Task: estimate the LDA result for the (110) surface of zinc-blende FeN (F-43m) (10.3 Å film) (remark: doubtful).
Answer: work function 5.5 eV

Task: estimate the LDA result for an atomically thin sheet of WMo2ReS8 (Pm) (1L nanosheet).
Answer: work function 4.3 eV

Q: What does LDA give for the (001) face of orthorhombic NiGe (Pnma) (t_film = 11.5 Å)?
A: The work function is 4.5 eV.

Q: What does AM05 give for the (100) face of Co2CSe (Pmn2_1) (t_film = 7.0 Å)?
A: The work function is 5.1 eV.

Q: What does PBEsol give for the (110) face of L21 LuAu2In (t_film = 9.8 Å)?
A: The work function is 4.0 eV.

Task: estimate the PBE result for a (100)-oriented film of TiSi2 (about 7 Å thick, with hafnium in place of the outermost titanium).
Answer: work function 3.7 eV

Q: What does revPBE give for a (001) film of FeB (about 8 Å thick)?
A: The work function is 4.6 eV.

Task: estimate the PBE result for a (100)-oriented film of Pd2PtCo3O6 (roughly 13 angstroms thick, using the ordered phase's crystallographic axes, outermost oxygen atoms replaced by selenium).
Answer: work function 4.9 eV

Task: estimate the LDA result for the (100) face of LaNi2P2 (I4/mmm) (t_film = 4.0 Å).
Answer: work function 3.8 eV

Q: What does PBEsol give for the (001) face of B33 ZrNi (Cmcm) (t_film = 8.1 Å)?
A: The work function is 3.4 eV.

Task: estimate the RPBE result for the (11-20) face of EuGe2-type BaSi2 (t_film = 6.1 Å).
Answer: work function 3.1 eV

Q: What does WC give for the (11-20) surface of CoAg (R-3m) (9.5 Å film)?
A: The work function is 4.0 eV.

Task: estimate the PBE result for the (110) face of δ′-Ti2N (I4_1/amd) (t_film = 5.8 Å).
Answer: work function 3.1 eV

Q: What does PBEsol give for the (100) face of TaNi3 (Pmmn) (t_film = 8.5 Å)?
A: The work function is 4.7 eV.

Q: What does r2SCAN give for the (001) surface of Ta2NbSi6 (C222) (6.6 Å film)?
A: The work function is 4.2 eV.

Task: estimate the r²SCAN+SOC result for the (110) face of Ta2WRu (P4/mmm) (t_film = 4.5 Å).
Answer: work function 4.5 eV